First-principles data

transition-state theory on r2SCAN+rVV10 run on a-SiO2 with an OH site density of 4.1 sites/nm², reaction [C2H5O]* + MoO2Cl2 → Cl* + [C2H5O]MoO2Cl at a full inhibitor layer of ethanol (bound by EtOH + OH* → C2H5O* + H2O; 3.4 per nm²), surface cell area 1.45 nm², p = 10 Pa (remark: not checked against measurements; an unconfirmed saddle; one patch of a glass that a learned potential made; the slab has a lower form; with estimated vibrations) finished: activation energy of the reaction from the adsorbed state, from the local Arrhenius slope at 400 °C = 1.03 eV, log10 of the prefactor of the reaction from the adsorbed state in s⁻¹ at 400 °C = 11.6, decadic logarithm of the rate coefficient in s⁻¹ for reaction out of the adsorbed state at 400 °C = 3.9, log10 of the backward rate constant (s⁻¹) at 400 °C = 9.7, log10 of the reaction probability at 400 °C = -9.4